DFT results

We ran HSE06 on tetragonal ZnSiSb2 (space group I-42d) and found that its calculated band gap is 1.17 eV. We ran r2SCAN on ZrTi2N4 (space group Pnma) and found that its mass density is 4.66 g cm⁻³ and its cohesive energy of the solid is 6.48 eV atom⁻¹. As measured, BaAl2O4 (P63) has a band gap of 5.8 eV (approximate). We ran DD-r²SCANH with spin-orbit coupling on orthorhombic BaAl2O4 (barium aluminate) (space group Imm2) and found that its calculated band gap is 7.59 eV. When bunsenite (nickel(II) oxide) (transition: Néel) is calculated with r²SCAN+U+rVV10 fit to orders, mean field, the mean-field T_N from exchange constants fitted to magnetic orderings is 468 K. When AlB2-type calcium diboride is calculated with PBE, the net magnetic moment μ is 0.00 μ_B/atom. We ran PBE on BaSrEr2Se3S2 (space group Cmc21) (remark: 4f levels left out) and found that its calculated minimum vertical gap between the valence and conduction bands is 1.62 eV. When triclinic (ClO2F)(ClF3) (space group P1) is calculated with r²SCAN+rVV10, the formation enthalpy is -0.51 eV atom⁻¹. When rhombohedral Ni2Be9B (space group R3m) is calculated with r2SCAN, the average volume per atom is 7.8 Å³ per atom. When AgP2 (space group P21/c) is calculated with r²SCAN+rVV10, the net magnetic moment μ is 0.00 μ_B/atom. When orthorhombic RbBe2CN3 (space group Pmma) is calculated with r²SCAN+rVV10, the mass density is 2.72 g cm⁻³, the decomposition energy ΔEd (compound minus competing phases) is 103 meV atom⁻¹ and the cohesive energy of the solid is 5.13 eV atom⁻¹. When LuPt2Ga (space group Cmcm) is calculated with r2SCAN, the formation enthalpy is -1.13 eV atom⁻¹. When trigonal Hf4B4Bi3 (space group P-3m1) is calculated with r²SCAN+rVV10, the net magnetic moment μ is 0.00 μ_B/atom. When CaZnGe (space group Pnma) is calculated with HSE06, the formation enthalpy is -0.54 eV atom⁻¹. We ran r2SCAN on hexagonal NaHgAs (space group P6_3mc) and found that its net magnetic moment μ is 0.00 μ_B/atom. When Ruddlesden–Popper Sr2FeO3F is calculated with r²SCAN linear response, mean field, the mean-field T_N from linear-response exchange constants is 887 K. Measurements on Hg2SO4 (P2/c) find a formation enthalpy of -741.7 kJ/mol, or -1.098 eV/atom (298 K). When monoclinic Hg2SO4 (mercury(I) sulfate) (space group P2/c) is calculated with r2SCAN, the formation enthalpy is -1.05 eV atom⁻¹. We ran HSE06 on UO2(OH)2 (space group Aea2) and found that its calculated band gap is 4.57 eV. When monoclinic ZnRh2Te4 (space group C2/m) (NSP calculation) is calculated with r2SCAN, the average volume per atom is 23.4 Å³ per atom. When hexagonal YCo3Ni2 (space group P6/mmm) is calculated with PBE, the average volume per atom is 13.7 Å³ per atom. We ran HSE06 on tetragonal CsLiCl2 (space group P4/nmm) and found that its formation enthalpy is -2.03 eV atom⁻¹. We ran r²SCAN+rVV10 on tetragonal Cs2HgF4 (space group I4/mmm) and found that its modulus of rigidity (G) is 11 GPa and its modulus of elasticity is 31 GPa. When tetragonal LiAgTe (space group I4/mmm) is calculated with HSE06, the calculated band gap is 2.27 eV. We ran r²SCAN+rVV10 on tetragonal Na2InAlSe4 (space group I-4) and found that its formation enthalpy is -1.09 eV atom⁻¹. We ran r²SCAN+rVV10 on rhombohedral Rb2PuF6 (space group R-3m) and found that its average volume per atom is 31.2 Å³ per atom. We ran r2SCAN on orthorhombic Nb4O5 (space group Cmmm) and found that its net magnetic moment μ is 0.00 μ_B/atom. We ran HSE06 on triclinic Li2ZnB2O5 (space group P1) and found that its calculated band gap is 5.47 eV. We ran PBE on rhombohedral Li3TeI (space group R3m) and found that its net magnetic moment μ is 0.00 μ_B/atom. We ran HSE06 on rhombohedral Al2(BO3)F3 (space group R32) and found that its calculated band gap is 6.98 eV. We ran r2SCAN on orthorhombic CaMn2Ga2 (space group Immm) and found that its mass density is 5.01 g cm⁻³, its cohesive energy of the solid is 3.17 eV atom⁻¹ and its DOS(EF) is 0.297 per eV per atom. When monoclinic La2VMoO6 (space group P2_1/c) is calculated with r²SCAN+U+rVV10, the average volume per atom is 12.7 Å³ per atom. We ran r²SCAN+rVV10 on monoclinic Se3I2Br2 (space group C2/m) and found that its average volume per atom is 34.7 Å³ per atom. In the lab, Cu2ZnSiS4 (Pmn21) shows a density of 3.97 g/cm³ (orthorhombic wurtz-stannite, calculated from X-ray cell). We ran PBE on orthorhombic Cu2ZnSiS4 (copper zinc silicon sulfide) (space group Pmn2_1) and found that its mass density is 3.94 g cm⁻³, its decomposition energy ΔEd (compound minus competing phases) is -6 meV atom⁻¹ and its cohesive energy of the solid is 3.68 eV atom⁻¹.